compound	space group	case	method	remark	result
gaseous IrHCl⁺	-	triplet, cation of: chlorohydridoiridium	ωB97X-D3(BJ)	-	harmonic wavenumber (mode 1 of 3 in ascending order) 479 cm-1; harmonic wavenumber (mode 2 of 3 in ascending order) 606 cm-1; harmonic wavenumber (mode 3 of 3 in ascending order) 2427 cm-1
CH3C(CH)N on Al/Ni-terminated NiAl(110)	-	-	rev-vdW-DF2	-	shortest bond from adsorbate C to surface Ni 1.99 Å; shortest bond from adsorbate C to surface Al 2.27 Å; shortest bond from adsorbate N to surface Al 1.91 Å; shortest bond from adsorbate N to surface Ni 2.06 Å; longest C-H bond length within the adsorbate 1.11 Å; longest C-C bond length within the adsorbate 1.50 Å
Si-site C complexed with H in the vicinity of the interface between SiO2 and basal-plane 4H-SiC	-	in the 4H-SiC, 0.8 Å away from interface 1 with SiO2, Si face (0001)	hybrid DFT (HSE06)	one site in one model	net spin moment (charge state -1) 0.00 μB
Mo3Al	Pm-3n	Cl_i defect, P_HCl = P_H2 = 1 bar, solid solution only, compounds not considered	DFT (r2SCAN)	not checked against measurements	log10 of the solubility in Cl atoms per host atom (100 °C) -105.3; log10 of the solubility in Cl atoms per host atom (400 °C) -60.8; log10 of the solubility in Cl atoms per host atom (800 °C) -40.0
Cu at the Σ9 (221)[1-10] symmetric tilt grain boundary in fcc Rh	-	occupying Rh lattice sites, 4.62 solutes per nm²	r²SCAN + Landauer transport	this method missed its lab check on pure metals' clean boundaries; may not be converged	specific resistance added to the clean boundary's 0.163 fΩ m²; specific resistance 0.567 fΩ m²; mean electron reflection probability 56.1 %; Landauer conductance per area 0.9895 ×10¹⁵ S/m²
Ba5Al5Sn	P-6m2	after r2SCAN structural relaxation	LAK + Boltzmann transport with a constant relaxation time	the same calculation in r2SCAN missed its lab check on Hall coefficients for a constant mean free path	ordinary weak-field Hall coefficient at 295 K (negative if electron-like) (field along a) 9.66 ×10⁻¹⁰ m³/C; ordinary weak-field Hall coefficient at 295 K (negative if electron-like) (field along c) -14.0 ×10⁻¹⁰ m³/C; ordinary weak-field Hall coefficient at 295 K (negative if electron-like) (averaged over directions) 1.79 ×10⁻¹⁰ m³/C
monoclinic (P21/c) HfO2 with Sc on 3.12% of the cation sites and Nb on 3.12% of the cation sites	-	stress-free, one quasi-random Hf30ScNbO64 cell	DFT-PBEsol	-	mean static permittivity (at fixed strain) 18.7; lowest principal static permittivity (at fixed strain) 15.2; middle principal static permittivity (at fixed strain) 19.3; highest principal static permittivity (at fixed strain) 21.5
amorphous InGaZnO4	-	O atom (neighbours In at 2.05 Å (which has 6 O), In at 2.12 Å (5 O), In at 2.13 Å (6 O)), defect-free, quenched sample 6, 1 eV broadening, energy scale calibrated to ZnO's measured peak	LAK with a full core hole on r²SCAN geometries	such values missed their lab check; a learned potential made the glass	onset of the O K-edge absorption (where the cross-section reaches 0.25 Mb) 531.26 eV; centroid of the O K-edge absorption (over 528 to 548 eV) 538.34 eV; peak energy of the O K-edge absorption (1st of 4 peaks) 532.6 eV; peak energy of the O K-edge absorption (2nd of 4 peaks) 534.7 eV; peak energy of the O K-edge absorption (3rd of 4 peaks) 538.4 eV; peak energy of the O K-edge absorption (4th of 4 peaks) 546.7 eV
amorphous HfO2 with 6.7 OH per 100 Å² of surface	-	bis(2,4-dimethylpentadienyl)ruthenium adsorbed, cell footprint 1.19 nm², gas pressure set to 10 Pa	transition-state theory on rev-vdW-DF2//r²SCAN+rVV10	not checked against measurements; one patch of a glass that a learned potential made	log10 of the equilibrium fractional coverage by the intact molecule, ignoring reactions (250 °C) -3.3
the reaction Ni(CH2CHCH2)2* + O* → Ni(CH2CHCH2)(CH2CHCH)* + OH* on Ni(111)	-	-	optB88-vdW//rev-vdW-DF2	this method puts whole depositions too far uphill	reaction energy (each species adsorbed separately) -0.29 eV
silicon	-	Au_Si-F_i complex, charge +1, spin 1/2, about Cs symmetry, nucleus: Si with 3 Si at 2.33 to 2.36 Å and 1 Au at 2.44 Å, 4.18 Å from the atom with the most spin, mean of 2 alike	hybrid DFT (HSE06)	-	net spin on the atom (in its Voronoi cell) 0.076 electrons; net s spin on the atom (in its PAW sphere) 0.003 electrons; net p spin on the atom (in its PAW sphere) 0.026 electrons; net d spin on the atom (in its PAW sphere) 0.002 electrons
wurtzite Al0.67Sc0.33N with Ca on 4.17% of the cation sites and O on 4.17% of the anion sites	-	zero external stress, single Al30Sc16Ca2N46O2 SQS cell, concerted ferroelectric switching via layered hexagonal geometry	DFT-PBEsol	not checked against measurements	switching barrier 60.8 meV per formula unit; energy of the reversed state relative to the start, with the dopants left in place 5.4 meV per formula unit; spontaneous polarization (half the charge switched along c) 98.4 μC/cm²
reaction Ru(Cp)* → Ru(cyclo[CCHCHCHCH])* + H* on Ru/Si-terminated CsCl-type RuSi(110)	-	-	harmonic transition-state theory on rev-vdW-DF2	this method missed its lab check on barriers	log10 of the forward rate constant in s⁻¹ (200 °C) -1.7; log10 of the forward rate constant in s⁻¹ (300 °C) 0.7; log10 of the forward rate constant in s⁻¹ (400 °C) 2.4; log10 of the backward rate constant in s⁻¹ (300 °C, per site at unit coverages) 6.4
the gas-phase reaction RhF3 → RhF2 + F	-	-	ωB97M(2)//PBE0-D3(BJ)	not checked against measurements	reaction enthalpy at 298 K 247.5 kJ/mol
SiOCH, modeled as methylated amorphous SiO2 with 2.8 Si-CH3 and 1.4 OH per nm²	-	hexafluoroacetylacetone (enol) adsorbed, cell footprint 1.45 nm²	transition-state theory on HSE06-D3(BJ)//r²SCAN+rVV10	not checked against measurements; one patch of a glass that a learned potential made; the slab may have a lower form	Arrhenius activation energy of molecular desorption (250 °C) 0.66 eV; log10 of the rate constant of molecular desorption in s⁻¹ (150 °C) 10.3; log10 of the rate constant of molecular desorption in s⁻¹ (250 °C) 11.8; log10 of the rate constant of molecular desorption in s⁻¹ (350 °C) 12.8
gas-phase dissociation AlMe(OMe)⁺ → Al(OMe) + CH3⁺	-	-	ωB97M-V//ωB97X-D3(BJ)	not checked against measurements	dissociation energy at 0 K 4.72 eV
pristine W(110)	-	tricarbonyl(trimethylenemethane)ruthenium adsorbed on a full inhibitor layer of acetylacetone (enol) (bound by Hacac → C5H7O2* + ½ H2; 2.7 per nm²), cell footprint 1.48 nm²	r²SCAN+rVV10	not checked against measurements	molecular adsorption energy (negative if bound) -0.49 eV
surface reaction CH2C(C)C(C)CHO* + O* ⟶ CH2C(C)C(C)CO* + OH* on the Ru(0001) slab	-	-	harmonic transition-state theory on optB88-vdW//rev-vdW-DF2	the same calculation in rev-vdW-DF2 missed its lab check on barriers	log10 of the forward rate constant in s⁻¹ (200 °C, per site at unit coverages) -4.4; log10 of the forward rate constant in s⁻¹ (300 °C, per site at unit coverages) -1.3; log10 of the forward rate constant in s⁻¹ (400 °C, per site at unit coverages) 0.9; log10 of the backward rate constant in s⁻¹ (300 °C, per site at unit coverages) 5.0
aqueous acid–base equilibrium [Nb(C4H4O6)(OH)3(H2O)] ⇌ [NbO(C4H4O6)(OH)2]⁻ + H⁺ + H2O	-	ligand, in any protonation state: L-tartrate	LC-ωPBE-D3(BJ)/SMD//B3LYP-D4 with no outer waters and a literature proton hydration energy	the same calculation in ωB97M-V/SMD missed its lab check; the method's mean absolute error on like measurements is 4.1 log units	pKa at 25 °C 1.1
C	Fd-3m	Y on C's site	DD-RSH-CAM	-	distance from the Y atom to its nearest neighbour, C (charge +2) 1.93 Å; displacement of the Y atom from the lattice site (charge +2) 0.35 Å; distance from the Y atom to its nearest neighbour, C (charge +1) 1.89 Å; displacement of the Y atom from the lattice site (charge +1) 0.45 Å; distance from the Y atom to its nearest neighbour, C (charge 0) 1.92 Å; displacement of the Y atom from the lattice site (charge 0) 0.33 Å
reaction MoCp(CO)2(NO)(g) + 4/9 (CH3)2NNH2(g) → Mo(s) + 5/6 CpH(g) + 4/9 CH3NCH2(g) + 3/2 CO2(g) + 4/3 HCN(g) + 1/18 N2(g)	-	-	optB88-vdW//rev-vdW-DF2	this method missed its lab check, putting depositions too far uphill	electronic reaction energy 0.43 eV; reaction free energy with each gas at 1 bar (200 °C) -1.60 eV; reaction free energy with each gas at 1 bar (300 °C) -1.99 eV; reaction free energy with each gas at 1 bar (400 °C) -2.37 eV
the aqueous equilibrium [CrCl(H2O)5]²⁺ ⇌ [CrCl(OH)(H2O)4]⁺ + H⁺	-	-	PBE0-D3(BJ)/SMD//B3LYP-D4 with 12 explicit outer waters	the same calculation in ωB97M-V/SMD missed its lab check; the method's mean absolute error on like measurements is 2.2 log units	pKa at 25 °C 3.1
gaseous Sn(SH)⁺	-	singlet, cation of: (sulfanyl)tin	ωB97X-D3(BJ)	-	Sn-S distance 2.326 Å
clean a-Al2O3	-	reaction Al* + ZrCl4(g) → [1 Zr in Al's place, with 1 Cl adsorbed]* + AlCl3(g) at a top Al atom (originally bonded to 3 O), simulation cell with a 1.11 nm² cross-section parallel to the surface	HSE06-D3(BJ)//r²SCAN+rVV10	not checked against measurements; one patch of a glass that a learned potential made	reaction energy of the conversion -0.23 eV
gas-phase dissociation ZrCp(NMe2)⁻ → Zr(NMe2) + Cp⁻	-	-	ωB97M-V//ωB97X-D3(BJ)	not checked against measurements; a ground state's spin is unsure	dissociation energy at 0 K 2.81 eV
ditantalum nitride	P-3m1	N lattice sites left vacant at random, 6.1 defects per 100 lattice sites, i.e. 18% of the N sublattice	LDA on PBEsol geometries	a cell changed shape, which a film might not allow	density of states at the Fermi level 0.48 states/(eV atom)
aluminum nitride	-	migration of the O interstitial, path: the lowest for long-range travel, charge 0	hybrid DFT (HSE06)	not checked against measurements	lowest principal value of the saddle's elastic dipole less the ground state's orientation average (positive if it expands the crystal) -7.4 eV; middle principal value of the saddle's elastic dipole less the ground state's orientation average (positive if it expands the crystal) 2.0 eV; highest principal value of the saddle's elastic dipole less the ground state's orientation average (positive if it expands the crystal) 7.6 eV
HfZrO4	Pc	Si on Hf's site next to interstitial O, an ordered alloy, in its lowest form at each charge	hybrid DFT (HSE06)	not checked against measurements	change in formation energy at a hydrostatic volume change of -1.5% (charge 0) 79 meV; change in formation energy at a hydrostatic volume change of +1.5% (charge 0) -93 meV; change in formation energy at -2% biaxial strain in the (001) plane (charge 0) 350 meV; change in formation energy at +2% biaxial strain in the (001) plane (charge 0) -451 meV; change in formation energy at -1% strain under uniaxial stress along [100] (charge 0) 40 meV; change in formation energy at +1% strain under uniaxial stress along [100] (charge 0) -60 meV
polar orthorhombic (Pca21) Hf0.5Zr0.5O2 with Sr on 9.38% of the cation sites and compensating vacancies on 4.69% of the O sites	-	stress-free, one quasi-random Zr15Hf14Sr3O61 cell	DFT-PBEsol	-	mean static permittivity (at fixed strain) 25.5; static permittivity along the long axis a (at fixed strain) 22.4; static permittivity along b (at fixed strain) 26.0; static permittivity along the polar axis c (at fixed strain) 28.1
clean, distorted cubic TaN(100) surface	-	C atom (bonded to O and Mo, and to 2 Ta of the surface; one of 2 alike) of intact adsorbed Mo(CO)6, at a coverage of 0.65/nm²	r²SCAN ΔSCF on r²SCAN+rVV10 geometries	not checked against measurements; the thin slab distorts; the surface is metastable, as it has a lower form; the slab is probably too thin, so it may be 0.4 eV off	core-level C 1s binding-energy shift (relative to C bonded to O and Mo in gaseous hexacarbonylmolybdenum, after adding the adsorbate-free surface's work function) -5.77 eV; initial-state part of the C 1s shift (relative to C bonded to O and Mo in gaseous hexacarbonylmolybdenum, after adding the adsorbate-free surface's work function) -2.01 eV; final-state (screening) part of the C 1s shift (relative to C bonded to O and Mo in gaseous hexacarbonylmolybdenum, after adding the adsorbate-free surface's work function) -3.76 eV
fluorinated bixbyite In2O3(111), with 3.4 bridging F per nm², after adsorbing 3.4 HF per nm²	-	reaction HF(g) → HF(surface, split or whole), 1.78 nm² cell	rev-vdW-DF2//r²SCAN+rVV10	not checked against measurements; a rebuilt layer, which a real surface needn't reach	mean reaction energy (from zero up to this coverage) -1.09 eV; mean reaction energy (from 2.3 per nm² up to this coverage) -1.12 eV
substitutional W at a top-layer Si site of the Si-terminated PtSi(011) surface	-	axis convention b < a < c, W relaxes away from the substitutional site	RPBE on rescaled rev-vdW-DF2 geometries	the same calculation in rev-vdW-DF2 missed its lab check on pure metals	substitution energy (W taken from solid W, Si returned to solid Si) 3.11 eV; segregation energy (from the like site 5.1 Å deep, negative if this site is favored) -0.36 eV